Calculations on Cu$_\text{Li}$ in Li$_{3}$SrTa$_{4}$O$_{12}$ (Im$\bar{3}$) (1 out of 6) with hybrid DFT (HSE06) yield a substitution energy of 3.27 eV.
Calculations on Zr substituting for Hf (12-fold site) in Hf6VAs2 (P31m) (1 in 18) with OFR2 (remark: doubtful: it includes the strain energy of another functional's geometry) yield a substitution energy of -0.02 eV.
With DFT-PBEsol, we obtain for B$_\text{C}$ in TiTaAlC (P$\bar{6}$m2) (1 out of 8) a substitution energy of 0.92 eV.
With PET-OMat-S+D3(BJ) (machine-learned potential), we obtain for Br substituting for S (3-fold site) in Bi4As2S3 (P-3m1) (1 in 12) a substitution energy of -0.40 eV.
With DFT-PBEsol, we obtain for a substitutional vanadium impurity at the Pd site (site 1 of 2) in D022 TaPd$_{3}$ (I4/mmm) (1 out of 27) a substitution energy of 1.34 eV.
With rev-vdW-DF2, we obtain for P substituting for Se (site 2 of 5) in Sn4S3Se5 (P3m1) (1 in 15) (remark: doubtful) a substitution energy of 1.74 eV.
Calculations on S$_\text{N}$ (next to 1 C) in α-cobalt dicyanamide (1 out of 24) with DFT (r2SCAN) yield a substitution energy of 1.16 eV.
Calculations on Cd$_\text{Nb}$ in NbPt$_{2}$ (Immm) (1 out of 9) with DFT (r2SCAN) yield a substitution energy of 2.33 eV.
Calculations on Sn substituting for Li in ilmenite-type LiNbO3 (R-3) (1 in 8) with hybrid DFT (HSE06) yield a substitution energy of 4.64 eV.
With GAM, we obtain for Mg substituting for Ca (site 1 of 2) in NaCa2AgBr6 (R3) (1 in 6) (remark: doubtful: it includes the strain energy of another functional's geometry) a substitution energy of 2.18 eV.
Calculations on Nb substituting for Si in Ti3C2Si (P63/mmc) (1 in 8) with DFT-PBEsol yield a substitution energy of 2.31 eV.
With PET-OMAD-S (machine-learned potential), we obtain for Ag$_\text{Au}$ in Sr$_{2}$AuGe$_{3}$ (Fmmm) (1 out of 4) a substitution energy of 0.67 eV.
With AM05, we obtain for F substituting for O (site 2 of 8) in Ga3AlSiO8 (Cm) (1 in 16) (remark: doubtful: it includes the strain energy of another functional's geometry) a substitution energy of 1.46 eV.
Calculations on Sn$_\text{Al}$ (next to 7 Ag and 5 Al) in Ag$_{5}$Al$_{7}$ (P2/m) (1 out of 14) with DFT-PBEsol yield a substitution energy of 0.43 eV.
Calculations on Al$_\text{Ga}$ (site 3 of 7) in Mg$_{3}$Ga$_{13}$ (Amm2) (1 out of 26) with MACE-MPA-0 (machine-learned potential) yield a substitution energy of 0.14 eV.
Calculations on Mn substituting for Bi in Au6GeBi2 (P-3) (1 in 6) with DFT-PBEsol yield a substitution energy of 0.76 eV.
Calculations on In$_\text{Pd}$ in PtPd$_{3}$Ga$_{4}$ (R3) (1 out of 12) with hybrid DFT (HSE06) (remark: doubtful) yield a substitution energy of 1.94 eV.
Calculations on Ge substituting for Ga in Ir2Ni5Ga (Fmmm) (1 in 4) with PET-MAD-S 1.6 (machine-learned potential) yield a substitution energy of 0.42 eV.
With MS-B86bl, we obtain for Ir$_\text{Si}$ in silicon (Ia$\bar{3}$) (1 out of 64) (remark: doubtful: it includes the strain energy of another functional's geometry) a substitution energy of 0.13 eV.
Calculations on Cu substituting for Pt in ZrPtIn5 (P4/mmm) (1 in 4) with hybrid DFT (HSE06) (remark: doubtful: it includes the strain energy of another functional's geometry) yield a substitution energy of 1.94 eV.
With SevenNet-0 (machine-learned potential), we obtain for La$_\text{Sc}$ in Sc$_{4}$TiN$_{4}$ (I4/m) (1 out of 16) a substitution energy of 2.60 eV.
With DFT-PBEsol, we obtain for Bi$_\text{Pb}$ in PtPb$_{2}$ (I4/mcm) (1 out of 16) a substitution energy of -0.07 eV.
Calculations on Hf$_\text{V}$ in NbVO$_{5}$ (Pnma) (1 out of 4) with DFT-PBEsol yield a substitution energy of 0.48 eV.
With PET-OMat-S (machine-learned potential), we obtain for Ru$_\text{Nb}$ in Nb$_{3}$S$_{4}$ (P6$_{3}$/m) (1 out of 12) a substitution energy of 2.14 eV.